Computed values

monoclinic gallium sesquioxide, point defect Sr_Ga, net charge 0, electron spin 1/2, host Ga site with 6 bonds to O averaging 2.00 Å, symmetry close to C1
functional: HSE06
remark: a lower, rearranged state exists
net spin on all the Ga atoms: -0.02 electrons
net spin on all the O atoms: 1.01 electrons
net spin on all the Sr atoms: 0.01 electrons